First-principles data

1. bixbyite diindium trioxide (space group Ia-3, No. 206), Fe on the In site (Fe_In), charge 0, spin 5/2, on the In site with 6 O at a mean 2.19 Å, about C2 symmetry, nucleus: O with 1 Fe at 2.09 Å and 3 In at 2.16 to 2.24 Å, 2.09 Å from the atom with the most spin, mean of 2 alike: r²SCAN on HSE06 geometries ¹⁷O nuclear quadrupole coupling e²Qq/h 1.83 MHz, Voronoi atomic spin population ρ 0.121 electrons
2. the gas-phase dissociative electron attachment e⁻ + TaCl2(NH2) → TaCl2⁻ + NH2: r²SCAN-D4//ωB97X-D3(BJ) (remark: not checked against measurements; a ground state's spin is unsure) thermochemical reaction threshold ΔE(0 K) 3.19 eV
3. amorphous phase of ZrO2, one He atom, at the saddle point of the hop through one cell's limiting aperture, a ring window of 4 Zr and 4 O atoms, centered 1.54 Å from the closest atom of the undeformed glass, nearest contact He–O 1.93 Å: r²SCAN+rVV10 (remark: a learned potential made the glass; bonds of the glass change) helium partial charge from Bader analysis -0.06 e, max. atomic displ. (host atoms) 0.43 angstrom, E_strain (glass) 0.64 eV
4. gas-phase dissociative electron attachment e⁻ + BCl3(PMe3) → BCl3⁻ + PMe3: ωB97M-V//ωB97X-D3(BJ) (remark: not checked against measurements) thermochemical reaction threshold ΔE(0 K) 0.84 eV
5. a-In–Ga–Zn–O with cation ratio In:Ga:Zn = 1:1:2, O atom (bonded to 1 In, 1 Ga and 2 Zn; 2.93 Å from the defect) at an O vacancy holding one H (charge +1; as H on metal; the missing O was bonded to 1 Ga and 2 Zn; nearest metals Ga at 1.8 Å, Zn at 2.0 Å, Zn at 2.5 Å, Zn at 3.5 Å and Zn at 3.7 Å): LAK on r²SCAN geometries (remark: such values missed their lab check; a learned potential made the glass) electric quadrupole coupling constant C_Q of the O-17 nucleus 2.27 MHz
6. bare Mo(110), ordered monolayer of the phosphonic acid C12H27O3P (R-PO(OH)2 → RPO3H* + ½ H2, R = dodecyl), 4.09 molecules per nm², 2 per cell: optB88-vdW on rev-vdW-DF2 geometries (remark: this kind of calculation missed its lab check; such changes were mostly too negative; noisy by about 0.05 eV) ΔΦ -2.51 eV
7. clean (-111) face of HfO2 in the monoclinic phase, F atom (in F3Si; bonded to Si; one of 2 alike) of reacted SiF4 (split into F3Si (on Hf and O) and F (on Hf)), coverage 0.76 × 10¹⁴ cm⁻²: r²SCAN on r²SCAN+rVV10 geometries (remark: other products may be lower) Bader atomic charge q(F) in the electronic ground state -0.82 e, atoms-in-molecules (AIM) charge on F with the core vacancy present and its charge counted 0.01 e, ΔN_Bader of the adsorbate (core-hole state minus ground state, overestimates charge transfer) 0.17, spread of the F 1s initial-state shifts across like atoms (highest minus lowest) 0.13 eV
8. clean W(110), ordered monolayer of the carboxylic acid C13H26O2 (R-COOH → RCOO* + ½ H2, R = dodecyl), molecular coverage 3.54 nm⁻², 1 per periodic cell: optB88-vdW on rev-vdW-DF2 geometries (remark: this kind of calculation missed its lab check; such changes were mostly too negative; noisy by about 0.05 eV; a carboxylate has bent over, and binds through its carbon too; a packing with broken molecules is lower, so the layer may not last) ΔΦ -1.00 eV
9. an isolated pair of neutral He and Sb atoms, lowest electronic state found, classical scattering by the repulsive part of the potential, by centre-of-mass energy: scalar-relativistic MP2 (remark: not checked against measurements) momentum transfer cross-section σmt at a collision energy of 100 eV 1.82 Å², momentum transfer cross-section σmt at a collision energy of 300 eV 0.899 Å², momentum transfer cross-section σmt at a collision energy of 1000 eV 0.363 Å², momentum transfer cross-section σmt at a collision energy of 3000 eV 0.135 Å²
10. B_Si + H near the SiO2/Si(001) interface, at a depth of 3.7 Å in the Si from interface 1: HSE (remark: one site in one model; the passivant doesn't stay bonded at the defect) spin-only total magnetic moment of the supercell, charge state -2 0.00 μ_B
11. adsorbate-free (111) surface of CoSi2 with Si/Co/Si as its top three atomic layers, surface Co atom (bonded to H and 7 Si, and to Al of the adsorbate; 0.4 Å below the adsorbate-free surface's top heavy atom) beside reacted AlHMe2 (split into CH3Al (on Co and Si), H (on Co and Si) and CH3 (on Si)), coverage 0.91 × 10¹⁴ cm⁻²: PBEsol ΔSCF on r²SCAN+rVV10 geometries (remark: its lab check passed, but had no case like this; other products may be lower) Co 2p3/2 relative binding energy (substrate line set to zero) -0.03 eV
12. hydroxylated α-Al2O3(0001) surface with 15.3 bridging OH groups per nm², band of the bend of OH bonded to two Al (the 3rd highest in wavenumber of 4 such; 4 modes per cell) at the reacting site after the step O-H* + O-MoF5* → (O)2MoF4* + HF (earlier: MoF6 binds at O-H and loses F as HF), 1.4 nm² surface cell: GGA-PBEsol (remark: such values missed their lab check in r2SCAN+rVV10; the product may have lower forms) intensity-weighted mean harmonic frequency 802 cm-1